First-principles data

With r2SCAN+D3(BJ), we obtain for Cu-site Mo in wurtz-stannite Cu<sub>2</sub>HgSiSe<sub>4</sub> (site fraction 1/8) a substitution energy E<sub>sub</sub> of 3.2 eV.
Calculations on ZrBr2Cl in Amm2 with r2SCAN+D3(BJ) yield a calculated widest gap in the density of states around E<sub>F</sub> of 1.480 eV and a calculated energy separation between the highest filled and lowest empty states of 0.356 eV.
With HSE06, we obtain for a (001) thin film of RhNbO<sub>4</sub> (with a thickness of about 13 Å, orientation given in the ordered crystal's own axes) a CBM depth below vacuum of 5.1 eV.
With HSE06, we obtain for O-site Cl (3-fold site) in monoclinic divanadium pentoxide (V<sub>2</sub>O<sub>5</sub>) in C2/m, monoclinic (site fraction 1/20) a calculated widest gap in the density of states around E<sub>F</sub> of 1.624 eV, a calculated energy separation between the highest filled and lowest empty states of 1.589 eV, a total spin magnetic moment of the cell of 1 Bohr magnetons and a maximum site-projected spin moment of 0.840 Bohr magnetons. When V2O5 (phase not stated) is measured, the optical gap is 2.2 eV (undoped).
Calculations on the hexagonal Mg<sub>2</sub>Ga(10-10) surface in P6<sub>3</sub>/mmc, hexagonal (10.8 Å thick) with PBEsol+D3(BJ) (remark: doubtful: it includes the strain energy of another functional's geometry) yield an E<sub>surf</sub> of 1.0 J m⁻².
With r2SCAN, we obtain for the (101) surface of CeNiSb2 in P4/nmm (11.8 Å film) a work function of 4.5 eV.
With r2SCAN+rVV10, we obtain for Ge4Zn2O4Br3Cl in P1 a mean Br–neighbor distance (2 nearest neighbors) of 2.594 Å.
With r2SCAN+D3(BJ)-ATM+SOC, we obtain for orthorhombic Ir<sub>5</sub>Rh<sub>4</sub> in Immm, orthorhombic an average DOS within approximately ±0.2 eV of the Fermi level of 0.999 states/eV per atom.
Calculations on As-site Sn in orthorhombic InGa<sub>3</sub>P<sub>2</sub>As<sub>2</sub> in Amm2, orthorhombic (site fraction 1/8) with PBEsol+D3 yield a calculated energy separation between the highest filled and lowest empty states of 0.000 eV.
Calculations on TiIrGe in P-6m2 with MACE-MPA-0 (machine-learned potential) yield an incompressibility of 200 GPa.
Calculations on the trigonal NbWSi<sub>2</sub>C<sub>4</sub>(11-20) surface in P3m1, trigonal (7.8 Å thick) with r2SCAN yield an average DOS within approximately ±0.2 eV of the Fermi level of 0.225 states/eV per atom.
Calculations on hexagonal Pd<sub>6</sub>Cu<sub>2</sub>Ge in P-62m, hexagonal with HSE06 yield an average DOS within approximately ±0.2 eV of the Fermi level of 0.271 states/eV per atom.
Calculations on RhNiCuGa in F-43m with MACE-MPA-0 (machine-learned potential) yield a minimum optical phonon frequency ω<sub>min</sub> at the Γ point (imaginary modes negative) of 163.8 cm⁻¹.
Calculations on a neutral vanadium-on-Ta antisite (site 3 of 5) in trigonal Ta<sub>5</sub>VC<sub>3</sub> in P3m1, trigonal (36-atom cell, chemical potentials of the pure elements) with r2SCAN+SOC (remark: doubtful: it includes the strain energy of another functional's geometry) yield a formation energy of 0.5 eV.
Calculations on As substituting for Ge in CaGeO3 perovskite in Pnma (1 in 8) with HSE06 yield a calculated widest gap in the density of states around E<sub>F</sub> of 3.039 eV and a calculated energy separation between the highest filled and lowest empty states of 0.000 eV.
With r2SCAN, we obtain for Ga substituting for Si (site 4 of 5) in Sn7Si5 in Pm (1 in 10) an a of 7.499 Å, a lattice parameter b of 4.306 Å, a unit-cell parameter c of 10.56 Å, a ⟨d<sub>NN</sub>⟩ (dopant site, 4-fold coordination) of 2.579 Å and a volumetric strain based on volume per atom of 0.348 %.